DFT results

| crystal | symmetry | system | functional | surface energy γ [J m⁻²] |
|---|---|---|---|---|
| NiWB2 | Pnma, orthorhombic | (001) slab, non-spin-polarized | r2SCAN | 2.5 |